Calculated properties

[DFT-LDA] Pb2ZrHfO6 in P4mm: electron effective mass m* = 0.32 m_0
[DFT (PBEsol)] NaLi2CuMoSe4 in P-42m (remark: not the ground state): magnetization M = 0.22 μ_B/atom